{"compound": "C diffusion along the Σ5 (310)[001] symmetric tilt grain boundary in bcc Mo", "method": "GGA-PBEsol", "remark": "the same calculation in r2SCAN missed its lab check", "migration barrier of the interstitial C (along [001]) [eV]": 1.68, "migration barrier of the interstitial C (along [1-30]) [eV]": 1.68}
{"compound": "a-InGaZnO₄ obtained at a quenching rate of 3 K ps⁻¹", "system": "O atom (bonded to 2 In, 1 Ga and 1 Zn; 3.19 Å from the defect) at interstitial H (charge +1; as a hydroxyl; nearest metals Ga at 2.3 Å, Ga at 2.4 Å, In at 2.6 Å, Ga at 3.0 Å and Ga at 3.0 Å)", "method": "r2SCAN meta-GGA", "remark": "not checked against measurements; a learned potential made the glass; without the cell's charged background, about 0.2 eV higher per unit of positive charge; with the core hole its sign may differ", "initial-state O 1s binding-energy shift (relative to its element's mean in the defect-free film) [eV]": -0.14, "initial-state O 1s binding-energy shift (relative to the same atom without the defect) [eV]": -0.20}
{"compound": "layered hexagonal (held flat) AlN with B on 8.33% of the cation sites", "system": "clamped to the wurtzite phase's (0001) plane at +2% biaxial strain, one quasi-random Al44B4N48 cell", "method": "r2SCAN meta-GGA", "remark": "not checked against measurements", "lattice constant a [Å]": 3.126, "lattice constant c [Å]": 4.448}
{"compound": "In_W defect 3.1 Å below the W(100) surface", "method": "rev-vdW-DF2", "remark": "this method missed its lab check on pure metals", "substitution energy (In taken from gaseous InH3 minus 3/2 H2, W returned to solid W) [eV]": -0.20, "segregation energy (from the like site 4.6 Å deep, negative if this site is favored) [eV]": -0.35}
{"compound": "OH-terminated amorphous HfO₂ (6.7 OH nm⁻²)", "system": "reaction O-H* + Hf(MeCp)2Me(OMe) → O-Hf(MeCp)2Me* + MeOH (Hf(MeCp)2Me(OMe) = methoxo(methyl)bis(methylcyclopentadienyl)hafnium) at a full inhibitor layer of acetylacetone (enol) (bound by Hacac + OH* → C5H7O2* + H2O; 3.3 per nm²), less one molecule per cell,, A = 1.19 nm² per cell", "method": "HSE06-D3(BJ)//r2SCAN+rVV10", "remark": "not checked against measurements; a spectator ligand has slipped on or left its metal; a surface atom is drawn up, over an unknown barrier; one patch of a glass that a learned potential made", "reaction energy (from the separated reactants to the adsorbed products) [eV]": 1.00}
{"compound": "rutile TiO2 with 1 Al for Ti and 1 Ta for Ti in 8 formula units", "system": "lowest arrangement found, (110) film at 0% biaxial strain, space group Cm", "method": "r2SCAN+rVV10", "remark": "not checked against measurements; for one orientation of the dopants", "mean bond length of Ti [Å]": 1.950, "shortest bond of Ti [Å]": 1.829, "effective coordination number of Ti": 5.8, "largest displacement of Ti from its ideal site [Å]": 0.16, "mean bond length of Al [Å]": 1.919, "shortest bond of Al [Å]": 1.889}
{"compound": "CH₃CCH adspecies on the Si termination of C54 TiSi₂(111)", "method": "r2SCAN+rVV10//rev-vdW-DF2", "remark": "the same calculation in rev-vdW-DF2 missed its lab check on binding energies", "harmonic free energy of adsorption at 10 Pa (200 °C) [eV]": -1.13, "harmonic free energy of adsorption at 10 Pa (300 °C) [eV]": -0.86, "harmonic free energy of adsorption at 10 Pa (400 °C) [eV]": -0.59}
{"compound": "Hf2Si", "space_group": "I4/mcm", "system": "Si on Hf's site paired with one Hf vacancy", "method": "RPBE + transition-state theory with r2SCAN vibrations", "remark": "the same calculation in r2SCAN missed its lab check on diffusion in compounds; a lower path may exist", "log10 of the defect's own diffusion coefficient in cm²/s at 300 °C (in the basal plane)": -22.8}
{"compound": "F at the coincidence interface of Cu(111) with bcc Ta(110)", "system": "interfacial solute density of one atom per 0.78 nm², 14:10 surface cells in coincidence at 10.2°, tantalum layer strained by 3.1% and -2.7%", "method": "r2SCAN meta-GGA", "remark": "not checked against measurements; an idealized interface, with no sites tried inside the Ta", "segregation energy from a substitutional site in bulk Cu (negative if bound) (most stable site) [eV]": -1.64}
{"compound": "polar orthorhombic (Pca21) Hf0.5Zr0.5O2 with Y on 6.25% of the cation sites and compensating vacancies on 1.56% of the O sites", "system": "(111) film at 0% biaxial strain, one quasi-random Hf15Zr15Y2O63 cell, uniform polarization reversal with oxygen crossing the cation planes, through Pbcm", "method": "r2SCAN+rVV10", "mean travel of the anions relative to the cations [Å]": 0.707, "effective charge of an anion over its travel [e]": -2.02}
{"compound": "gaseous Co(acac)", "system": "name: (acetylacetonato)cobalt", "method": "ωB97M-V//ωB97X-D3(BJ)", "ground-state spin multiplicity": 3}
{"compound": "the gas-phase dissociation ZnF2⁻ → ZnF + F⁻", "method": "ωB97M-V//ωB97X-D3(BJ)", "remark": "not checked against measurements", "dissociation energy at 0 K [eV]": 2.69}
{"compound": "gas-phase dissociative ionization e⁻ + iPrCpH → C8H11 (SMILES C[C](C)C1=CC=CC1) + H⁺ + 2 e⁻", "system": "parent molecule: 1-isopropylcyclopentadiene", "method": "r2SCAN-D4//ωB97X-D3(BJ)", "thermochemical threshold energy at 0 K [eV]": 16.51}
{"compound": "H adsorbed on clean NiAl(110), coverage 4.3 nm⁻²", "system": "surface area of 0.92 nm² per cell", "method": "r2SCAN+rVV10", "mean Bader charge before the modification (surface Al bonded to 1 H of the added atoms) [e]": 1.51, "mean Bader charge after the modification (surface Al bonded to 1 H of the added atoms) [e]": 1.68, "mean length of the intact back bonds to Ni before the modification (surface Al bonded to 1 H of the added atoms) [Å]": 2.508, "mean length of the intact back bonds to Ni after the modification (surface Al bonded to 1 H of the added atoms) [Å]": 2.489}
{"compound": "gas-phase EI fragmentation pathway CoI(CO)₃ + e⁻ → Co(CO)₃ + I⁺ + 2e⁻", "method": "PBE0-D3(BJ)//ωB97X-D3(BJ)", "remark": "not checked against measurements; includes a large, rough spin-orbit shift; a ground state's spin is unsure", "thermochemical threshold energy at 0 K [eV]": 12.78}
{"compound": "α-cristobalite SiO₂(101) surface with 4.9 single silanol groups per nm²", "system": "C atom (in C10H29N4Ta; bonded to 3 H and N; one of 6 alike) of reacted Ta(NtBu)(NMe2)3 (turned into C10H29N4Ta (with H2 from the slab, on O)), at a coverage of 0.61/nm²", "method": "r2SCAN ΔSCF on r2SCAN+rVV10 geometries", "remark": "its lab check passed, but had no case like this; other products may be lower", "core-level C 1s binding energy (from the vacuum level of the adsorbate-free surface, calibrated to one measured line) [eV]": 291.59}